Calculated properties

At the r2SCAN on HSE06 geometries level, the complex formed by Zn-site Al and a Zn vacancy defect (Al$_{\mathrm{Zn}}$–Vac$_{\mathrm{Zn}}$) in ZnO (charge +1, spin 1, about Cs symmetry, nucleus: Zn with 4 O at 1.94 to 2.00 Å, 2.0 Å from the atom with the most spin, mean of 2 alike, the lower in isotropic coupling's size of 2 such) (remark: the isotropic part lacks core polarization) shows an isotropic part of the zinc-67 hyperfine coupling of -10.1 MHz and a ⁶⁷Zn anisotropic hyperfine constant b (A∥ = a + 2b) of -1.08 MHz.

At the r2SCAN on HSE06 geometries level, Sn on Ga's site next to a vacancy of Ga in InGaZnO4 (P2/m) (Ga and Zn ordered in rows, charge -1, spin 1/2, about C1 symmetry, nucleus: Zn with 4 O at 1.96 to 1.99 Å, 1.99 Å from the atom with the most spin) (remark: this charge is never the stable one; the isotropic part lacks core polarization) shows an isotropic part of the zinc-67 hyperfine coupling of -16.9 MHz and a ⁶⁷Zn anisotropic hyperfine constant b (A∥ = a + 2b) of -2.20 MHz.

According to PBEsol on HSE06 geometries, the complex formed by a Zn substitutional and the Cu interstitial (Zn$_{\mathrm{Si}}$–Cu$_{\mathrm{i}}$) in Si (charge +1, spin 1, about C3v symmetry, nucleus: Zn with 4 Si at 2.27 to 2.56 Å and 1 Cu at 2.34 Å, part of the defect, 2.55 Å from the atom with the most spin) (remark: the ground state is unsure; probably depends on the cell's size; rough, as it's sensitive to the k-mesh; the isotropic part lacks core polarization) has an isotropic part of the zinc-67 hyperfine coupling of -0.93 MHz and a ⁶⁷Zn anisotropic hyperfine constant b (A∥ = a + 2b) of -2.33 MHz.

According to DD-PBE0 on HSE06 geometries, In-site Zn (Zn$_{\mathrm{In}}$) in bixbyite In$_{2}$O$_{3}$ (charge 0, spin 1/2, on the In site with 6 O at a mean 2.19 Å, about C2 symmetry, nucleus: Zn with 6 O at 2.10 to 2.20 Å, part of the defect, 2.1 Å from the atom with the most spin) (remark: a lower, rearranged state exists; the isotropic part lacks core polarization) has an isotropic part of the zinc-67 hyperfine coupling of -44.0 MHz and a ⁶⁷Zn anisotropic hyperfine constant b (A∥ = a + 2b) of -2.92 MHz.

According to DD-PBE0 on HSE06 geometries, Zn on Si's site in Si2N2O (Cmc21) (charge 0, spin 1, about C1 symmetry, nucleus: Zn with 1 O at 1.82 Å and 3 N at 1.92 to 1.99 Å, part of the defect, 1.95 Å from the atom with the most spin) (remark: the isotropic part lacks core polarization) has an isotropic part of the zinc-67 hyperfine coupling of -19.1 MHz and a ⁶⁷Zn anisotropic hyperfine constant b (A∥ = a + 2b) of 1.29 MHz.

At the PBEsol on HSE06 geometries level, Si-site Zn (Zn$_{\mathrm{Si}}$) in 4H-SiC (No. 186) (4H polytype, charge 0, spin 1, on the hexagonal site of Si, about Cs symmetry, nucleus: Zn with 4 C at 1.96 to 2.12 Å, part of the defect, 2.12 Å from the atom with the most spin) (remark: the isotropic part lacks core polarization) shows an isotropic part of the zinc-67 hyperfine coupling of -14.2 MHz and a ⁶⁷Zn anisotropic hyperfine constant b (A∥ = a + 2b) of -4.70 MHz.

According to PBEsol on HSE06 geometries, Zn on Al's site in α-Al2O3 (R-3c) (charge 0, spin 1/2, about C1 symmetry, nucleus: Zn with 6 O at 1.92 to 2.12 Å, part of the defect, 2.08 Å from the atom with the most spin) (remark: not a gapped ground state in this method; the isotropic part lacks core polarization) has an isotropic part of the zinc-67 hyperfine coupling of -27.5 MHz and a ⁶⁷Zn anisotropic hyperfine constant b (A∥ = a + 2b) of 12.6 MHz.